First-principles data

DFT (PBEsol) run on Cu4S3O (#121), pressurized to 7.5 GPa finished: density of states within about 0.2 eV of the Fermi level = 0.416 states/eV per atom
DFT (LDA) run on Hf2PdSi2 (#71) finished: density of states within about 0.2 eV of the Fermi level = 0.536 states/eV per atom
r2SCAN+D3(BJ) run on ZrTaSeTe3 (#156), biaxial ε∥ = +0.5%, (0001) plane finished: density of states within about 0.2 eV of the Fermi level = 0.476 states/eV per atom, energy relative to the unstrained cell = 0.519 meV/atom, mean in-plane stress, positive in tension = 0.543 GPa
WC run on CuAu2Zn3 (#123) finished: density of states within about 0.2 eV of the Fermi level = 0.241 states/eV per atom
MS-B86bl run on distrontium cuprate (#71) finished: density of states within about 0.2 eV of the Fermi level = 0.118 states/eV per atom
SCAN run on C11b Cr2Al (#139), under uniaxial strain of -2% in the [100] direction finished: density of states within about 0.2 eV of the Fermi level = 0.711 states/eV per atom, mean Fermi velocity = 3.306 10⁵ m/s, energy relative to the unstrained cell = 5.233 meV/atom, uniaxial stress, positive in tension = -6.852 GPa
HISS run on Y3Si2 (#127), lattice fixed to that of Sc3Si2 finished: density of states within about 0.2 eV of the Fermi level = 0.585 states/eV per atom
DFT (PBEsol) run on BaSnN (#131) finished: density of states within about 0.2 eV of the Fermi level = 0.532 states/eV per atom, shear modulus (Hill average) = 35.05 GPa, Young's modulus (Hill average) = 86.94 GPa, elastic constant C11 = 125.6 GPa, elastic constant C12 = 49.48 GPa, elastic constant C13 = 34.71 GPa